First-principles data

- monoclinic YLuO₃ (yttrium lutetium oxide) in C2/m: r²SCAN mean distance from Y to its 7 nearest neighbours 2.356 Å, mean distance from Lu to its 7 nearest neighbours 2.339 Å
- Y3LuO6 in Cm: r²SCAN mean distance from Y to its 7 nearest neighbours 2.365 Å, mean distance from Lu to its 7 nearest neighbours 2.346 Å
- YScTa2O8 in P1: PBEsol mean distance from Y to its 7 nearest neighbours 2.311 Å